Calculated properties

formula; case; theory; remark; 0 K thermochemical threshold energy [eV]
the gas-phase dissociative electron attachment e⁻ + WHCl3 → WCl3⁻ + H; -; PBE0-D3(BJ)//ωB97X-D3(BJ); not checked against measurements; 0.94
the gas-phase dissociative ionization e⁻ + CH2FCH2 → C2H3F + H⁺ + 2 e⁻; parent molecule: 2-fluoroethyl radical; ωB97M-V//ωB97X-D3(BJ); not checked against measurements; 14.81
gas-phase electron-impact dissociative ionization e + IrHF → IrH⁺ + F + 2e; -; B2GP-PLYP-D3(BJ)//ωB97X-D3(BJ); "not checked against measurements; a ground state's spin is unsure"; 12.68
gas-phase electron-impact dissociative ionization e + AsO(OH)2 → As(OH)2⁺ + O + 2e; -; PBE0-D3(BJ)//ωB97X-D3(BJ); not checked against measurements; 11.13
the gas-phase dissociative ionization e⁻ + ZnEt(NHMe) → Zn(NHMe) + C2H5⁺ + 2 e⁻; -; ωB97M-V//ωB97X-D3(BJ); not checked against measurements; 10.98
the gas-phase dissociative ionization e⁻ + n-C6H14 → CH3CHCH2CH2CH2CH3⁺ + H + 2 e⁻; parent molecule: hexane; r²SCAN-D4//ωB97X-D3(BJ); -; 10.96
the gas-phase dissociative ionization e⁻ + TaOBr2 → TaBr2 + O⁺ + 2 e⁻; -; PBE0-D3(BJ)//ωB97X-D3(BJ); "not checked against measurements; a ground state's spin is unsure"; 21.75
process TaHF4(g) + e⁻ → TaHF3(g) + F⁺(g) + 2e⁻; -; CCSD(T)//ωB97X-D3(BJ); not checked against measurements; 23.40
gas-phase ion-pair dissociation e⁻ + CrCl3 → CrCl2⁺ + Cl⁻ + e⁻; -; r²SCAN-D4//ωB97X-D3(BJ); not checked against measurements; 9.05
gas-phase electron-impact dissociative ionization e + MoO2H2 → Mo(O)H2⁺ + O + 2e; -; B2GP-PLYP-D3(BJ)//ωB97X-D3(BJ); not checked against measurements; 14.97
gas-phase dissociative ionization e⁻ + Si2Me6 → SiMe2(SiMe3)⁺ + CH3 + 2 e⁻; -; B2GP-PLYP-D3(BJ)//ωB97X-D3(BJ); not checked against measurements; 9.69
the gas-phase dissociative ionization e⁻ + WCl5(PMe3) → WCl4(PMe3)⁺ + Cl + 2 e⁻; -; ωB97M-V//ωB97X-D3(BJ); not checked against measurements; 10.07
the gas-phase dissociative ionization e⁻ + GeMe3(vinyl) → GeMe3⁺ + C2H3 + 2 e⁻; -; CCSD(T)//ωB97X-D3(BJ); not checked against measurements; 10.17
process HfCl2(NH2)2(g) + e⁻ → HfCl(NH2)2(g) + Cl⁺(g) + 2e⁻; -; ωB97M-V//ωB97X-D3(BJ); not checked against measurements; 18.39
the gas-phase dissociative electron attachment e⁻ + TiCl4(PMe3) → TiCl4⁻ + PMe3; -; r²SCAN-D4//ωB97X-D3(BJ); not checked against measurements; -1.62
gas-phase EI fragmentation pathway Ir(C2H4)2 + e⁻ → [Ir(C2H4)]⁺ + C2H4 + 2e⁻; -; ωB97M-V//ωB97X-D3(BJ); not checked against measurements; 9.68
the gas-phase ion-pair formation e⁻ + Ta(NtBu)(NH2)3 → Ta(NH2)3⁺ + NtBu⁻ + e⁻; -; r²SCAN-D4//ωB97X-D3(BJ); not checked against measurements; 11.18
gas-phase ion-pair dissociation e⁻ + NbOBr3 → NbOBr2⁺ + Br⁻ + e⁻; -; B2GP-PLYP-D3(BJ)//ωB97X-D3(BJ); not checked against measurements; 9.04
gas-phase dissociative ionization e⁻ + SiMe2Br2 → SiMeBr2 + CH3⁺ + 2 e⁻; -; B2GP-PLYP-D3(BJ)//ωB97X-D3(BJ); not checked against measurements; 13.58
reaction GaF(OH)(g) + e⁻ → GaF⁺(g) + OH⁻(g) + e⁻; -; PBE0-D3(BJ)//ωB97X-D3(BJ); not checked against measurements; 10.80
dissociative attachment process e + GaClI2 → Cl + GaI2⁻ in the gas phase; -; PBE0-D3(BJ)//ωB97X-D3(BJ); not checked against measurements; 0.83
dissociative attachment process e + GeH3F → F + GeH3⁻ in the gas phase; -; B2GP-PLYP-D3(BJ)//ωB97X-D3(BJ); not checked against measurements; 3.83
gas-phase dissociative electron attachment e⁻ + Ru(acac) → Ru + acac⁻; acac: acetylacetonato; PBE0-D3(BJ)//ωB97X-D3(BJ); "not checked against measurements; a ground state's spin is unsure; an atom's spin-orbit lowering may be too small"; 0.52
dissociative attachment process e + TeI4 → I + TeI3⁻ in the gas phase; -; B2GP-PLYP-D3(BJ)//ωB97X-D3(BJ); not checked against measurements; -2.57